Task: estimate the HSE12 result for an Au6GeBi2(10-10) slab in No. 164 (10.1 Å film) (remark: doubtful: it includes the strain energy of another functional's geometry).
Answer: surface energy γ 0.5 J/m^2

Task: estimate the SevenNet-0 (machine-learned potential) result for ruthenium iron phosphide (RuFeP2) in No. 26 (remark: doubtful: it relaxed to a cell whose proportions differ from the given one's by over 8%).
Answer: ΔE_f -0.6 eV atom⁻¹

Q: What does BEEF-vdW give for lithium silver oxide (Li3Ag2O4) in No. 12?
A: The average DOS within approximately ±0.4 eV of the Fermi level is 0.451 states/eV per atom.

Q: What does HSEsol give for a neutral Ti monovacancy (next to 3 N) in Ti4BN2 in No. 63 (42-atom cell)?
A: The average DOS within approximately ±0.4 eV of the Fermi level is 0.351 states/eV per atom.